Computed values

r2SCAN meta-GGA predicts that Ag2GaSnS4 (I-4, No. 82) has a mean Bader basin volume (Ag) of 22.7 Å³, a mean Bader basin volume (Ga) of 12.9 Å³, a mean Bader basin volume (Sn) of 23.5 Å³ and a mean Bader basin volume (S) of 27.5 Å³.